First-principles data

AgLiCdSiSe2S2 in P1 by hybrid DFT (HSE06) → formation energy -0.77 eV per atom
monoclinic BiSb3S3Te3 in Pm, 2D sheet, 1 layer by r2SCAN+D3(BJ) (remark: doubtful) → ionization energy 5.37 eV
monoclinic Ga6NP3As2 in Pm, V_As^{0} center (site 1 of 2), 24-atom cell by DFT (r2SCAN) (remark: doubtful) → net spin moment of the cell 0.124 μB, largest spin moment on one atom 0.014 μB
Pt5PdZn2 in Pbam, Hg substituting for Zn, 1 in 8 by r2SCAN-L → density of states within about 0.4 eV of the Fermi level 0.816 states/eV per atom